{"formula": "Cr3Hf2W", "sg": "R-3m, #166", "xc": "r²SCAN", "states at Fermi level with spin-orbit coupling [per eV per atom]": 0.45, "cohesive energy with spin-orbit coupling [eV/atom]": 4.98}
{"formula": "In8La2Sn", "sg": "P4/mmm, #123", "xc": "r²SCAN", "states at Fermi level with spin-orbit coupling [per eV per atom]": 0.49}
{"formula": "FePd14W", "sg": "P4/mmm, #123", "xc": "r²SCAN", "states at Fermi level with spin-orbit coupling [per eV per atom]": 0.90}
{"formula": "Ag2Cl8OsPb", "sg": "P2/m, #10", "xc": "r²SCAN+rVV10", "states at Fermi level with spin-orbit coupling [per eV per atom]": 0.33}
{"formula": "Cu4Ni5Pt4", "sg": "I4/m, #87", "xc": "r²SCAN", "states at Fermi level with spin-orbit coupling [per eV per atom]": 0.91, "cohesive energy with spin-orbit coupling [eV/atom]": 4.63}
{"formula": "Al4LaPt2", "sg": "Pnma, #62", "xc": "r²SCAN", "states at Fermi level with spin-orbit coupling [per eV per atom]": 0.34, "cohesive energy with spin-orbit coupling [eV/atom]": 5.12}
{"formula": "Hf2VGe2", "sg": "P4/mbm", "xc": "r²SCAN", "states at Fermi level with spin-orbit coupling [per eV per atom]": 0.49}
{"formula": "AuRhZn2", "sg": "P4/mmm, #123", "xc": "r²SCAN", "states at Fermi level with spin-orbit coupling [per eV per atom]": 0.32}
{"formula": "AlHfRu2", "sg": "P4/mmm, #123", "xc": "r²SCAN", "states at Fermi level with spin-orbit coupling [per eV per atom]": 0.50, "cohesive energy with spin-orbit coupling [eV/atom]": 6.26}
{"formula": "Bi2CoNiZr4", "sg": "Pm, #6", "xc": "r²SCAN", "states at Fermi level with spin-orbit coupling [per eV per atom]": 0.61}
{"formula": "NiSnTm", "sg": "Pnma, #62", "xc": "r²SCAN", "states at Fermi level with spin-orbit coupling [per eV per atom]": 0.49}
{"formula": "AuC2Nb4", "sg": "Cmcm, #63", "xc": "r²SCAN", "states at Fermi level with spin-orbit coupling [per eV per atom]": 0.42}